Simulation summary

Formula; Symmetry; Case; Theory; Remark; E_form [eV]
ZrRu₂Si₂; I4/mmm; neutral vacancy on the Si sublattice, 25-atom supercell, elemental reference states; HSE06 hybrid DFT; doubtful: it includes the strain energy of another functional's geometry; 4.36